Cu4CaGe2 (R-3m, No. 166) was studied in r2SCAN, where its 3d-projected electron count per Cu site in the occupied bands equals 9.7, its EF-referenced center of mass of the occupied Cu 3d partial DOS equals -3.28 eV, its 4s-projected electron count per Ge site in the occupied bands equals 1.6, its EF-referenced center of mass of the occupied Ge 4s partial DOS equals -8.76 eV, its 4p-projected electron count per Ge site in the occupied bands equals 3.7 and its EF-referenced center of mass of the occupied Ge 4p partial DOS equals -2.99 eV. Within r2SCAN+U, CrAlFeO4 (C2/c, No. 15) is found to have a rate of change of the band gap with pressure of 6.1 meV/GPa, a computed band-gap deformation potential dE_g/d ln V of -1.21 eV, a computed volume deformation potential of the minimum direct band gap of -1.18 eV, a volume dependence of the magnetic moment, ∂ln m/∂ln V of 0.16 and a hydrostatic bulk modulus of 197 GPa.